Ga2Al5Sb7 in I-4m2, neutral Sb vacancy defect (site 4 of 4), 28-atom supercell, elemental reference states
functional: r²SCAN
defect formation enthalpy ΔHf: 3.50 eV

AgCu8Se6 in R-3
functional: r²SCAN
lattice parameter a: 6.806 angstrom
cell length c: 20.82 angstrom

Ga2Te5 (101) in I4/m, 10.3 Å thick film
functional: r²SCAN
VBM depth below vacuum: 5.46 eV

BiSb3SeTe5 in Cm, ultrathin sheet, 1-layer-thick film
functional: LDA
hole effective mass (harmonic mean over directions): 0.591 m_0

W5Ta2Mo2 in Immm
functional: r²SCAN
formation energy per atom: -0.11 eV atom⁻¹

Ba2ZnSeO6 in Fm-3m
functional: LAK
remark: doubtful: it includes the strain energy of another functional's geometry
formation energy per atom: -1.99 eV atom⁻¹

Hf5Ti2C7 in P-1, substitutional O on the C site (site 2 of 4), site fraction 1/14
functional: PBEsol
substitution energy E_sub: -4.26 eV

CaGa4O7 in C2/c, W substituting for Ca, 1 in 4
functional: r²SCAN
substitution energy E_sub: 8.43 eV

MnAl5 in P-62m, (10-10) surface, 8.1 Å film
functional: r²SCAN
work function: 3.74 eV

Cu2HgSiS4 in Pmn2_1, substitutional Nb on the Si site, site fraction 1/4
functional: HSE06
calculated E_gap (HOMO-LUMO): 0.930 eV
total spin magnetic moment of the cell: 1 μB
maximum site-projected spin moment: 0.588 μB

Y2PtSi3 in P6/mmm, Zr substituting for Y (next to 12 Si), 1 in 8
functional: HSE06
electronic density of states near the Fermi level (within about 0.4 eV): 0.252 states/eV per atom

Cd2HgS2Te in I-4m2, substitutional Bi on the Te site, site fraction 1/5
functional: r²SCAN
remark: doubtful: the moment doesn't fit the electron count, so bands are partly filled on this k-mesh
calculated E_gap (HOMO-LUMO): 0.000 eV